formula	case	theory	remark	thermodynamically stable charge state with EF at the valence band maximum of amorphous InGaZn₄O₇ [e]	q(EF = E_CBM), a-InGaZn₄O₇ [e]
interstitial Ga atom in the vicinity of the a-Al₂O₃/a-InGaZn₄O₇ interface	0.2 Å into amorphous Al₂O₃ from interface 1, bonded to 4 O at charge +3 and to 3 O + 2 Zn at charge +1	TASK	one site in one model; shallow levels aren't counted; includes a wider rearrangement of the stack; the defect moves or rebonds away from this site; its depth differs with its charge	3	1